DFT results

compound; system; method; remark; initial-state ΔBE(O 1s) vs. the O mean in the defect-free film [eV]; initial-state O 1s core-level binding energy shift relative to the same atom in the defect-free structure [eV]
amorphous phase of InGaZnO4 (270 K/ps quench); "O atom (bonded to 1 In, 2 Ga and 1 Zn; 2.51 Å from the defect) at an O vacancy holding two H (charge +2; as one H on metal and a hydroxyl; the missing O was bonded to 1 In, 1 Ga and 2 Zn; nearest metals Ga at 1.8 Å, Zn at 2.1 Å, In at 2.3 Å, Zn at 2.5 Å and Zn at 3.3 Å)"; r²SCAN; "not checked against measurements; a learned potential made the glass; without the cell's charged background, about 0.2 eV higher per unit of positive charge; with the core hole its sign may differ"; 0.06; -0.27